Simulation summary

Q: What does r²SCAN+rVV10 give for a surface Hf atom (bonded to 6 O, and to O of the adsorbate; 1.1 Å below the adsorbate-free surface's top heavy atom) beside intact adsorbed Si(OEt)4 on bare (001) surface of monoclinic HfO$_{2}$ (adsorption density 0.95 nm⁻²) (remark: the surface is metastable, as it has a lower form; partly dissociated, with a bond stretched by over 18%; at best metastable, as a reacted form is lower)?
A: The minimum bond distance r$_{min}$(Hf–O) is 2.03 Å, the longest Hf–O bond is 2.32 Å and the Hf(surface)-O(adsorbate) bond distance is 2.32 Å.